## MgZnSe2 [I-42d]
r²SCAN+rVV10 results
mass of the electrons' large polaron: 0.193 mₑ
Fröhlich coupling α of the electrons: 0.55
binding of the electrons' large polaron: 19.6 meV
Fröhlich coupling α of the holes: 1.29
binding of the holes' large polaron: 46.7 meV
mean energy of the longitudinal polar phonons: 36 meV